Simulation summary

When half-Heusler TiCoSb is calculated with GGA-PBEsol, the net magnetization is 0.00 Bohr magnetons per atom.

When LiGeTa2O6 [No. 160] is calculated with r²SCAN, the net magnetization is 0.00 Bohr magnetons per atom.

We ran r²SCAN on MgTa2N [P63/mmc] and found that its net magnetization is 0.00 Bohr magnetons per atom.

When RbY(CN2)2 [No. 60] is calculated with r²SCAN, the net magnetization is 0.00 Bohr magnetons per atom.

When CaNiGa [P4/nmm] is calculated with GGA-PBEsol, the net magnetization is 0.00 Bohr magnetons per atom.

We ran r2SCAN+rVV10 on HgZn37MnPtTe40 [Pm] (remark: the magnetic order is undecided) and found that its net magnetization is 0.05 Bohr magnetons per atom.

When KPt2In2 [No. 139] is calculated with r2SCAN+rVV10, the net magnetization is 0.00 Bohr magnetons per atom.

We ran r²SCAN on CsTa3W6Si18N36 [No. 187] and found that its net magnetization is 0.00 Bohr magnetons per atom.

We ran r²SCAN on Sc12AlSe16 [I-43m] and found that its net magnetization is 0.00 Bohr magnetons per atom.

We ran r2SCAN+rVV10 on Cs2TlBiS3 [No. 2] and found that its net magnetization is 0.00 Bohr magnetons per atom.

We ran r2SCAN+rVV10 on Mg2CdO3 [P-3m1] and found that its net magnetization is 0.00 Bohr magnetons per atom.

We ran r²SCAN on SrHfSiO5 [No. 15] and found that its net magnetization is 0.00 Bohr magnetons per atom.

When La2Ni2S [R-3m] is calculated with r²SCAN (remark: the magnetic order is undecided), the net magnetization is 0.00 Bohr magnetons per atom.

When MgSi4C4O [No. 164] is calculated with r2SCAN+rVV10, the net magnetization is 0.00 Bohr magnetons per atom.

When RhCu7Al6 [No. 156] is calculated with r²SCAN, the net magnetization is 0.00 Bohr magnetons per atom.

When Cs4BeGa3Ti3O12(AsO4) [No. 4] is calculated with HSE, the net magnetization is 0.00 Bohr magnetons per atom.

We ran r²SCAN on RbZr4TaO2N4 [No. 187] and found that its net magnetization is 0.00 Bohr magnetons per atom.

When Hg4CdS5 [R3m] is calculated with HSE06+D3, the net magnetization is 0.00 Bohr magnetons per atom.

We ran r²SCAN on CaY7B16 [P6/mmm] and found that its net magnetization is 0.00 Bohr magnetons per atom.

We ran r2SCAN+rVV10 on CaLa3N [Pm-3m] and found that its net magnetization is 0.00 Bohr magnetons per atom.

When Re3As7 [No. 229] is calculated with r2SCAN+rVV10, the net magnetization is 0.00 Bohr magnetons per atom.

When Ba3AlTa2NbO12 [No. 12] is calculated with HSE, the net magnetization is 0.00 Bohr magnetons per atom.

We ran r²SCAN on Ni5Ge2Si3 [P21/c] and found that its net magnetization is 0.00 Bohr magnetons per atom.

When CsNa3In4Te8 [No. 49] is calculated with r2SCAN+rVV10, the net magnetization is 0.00 Bohr magnetons per atom.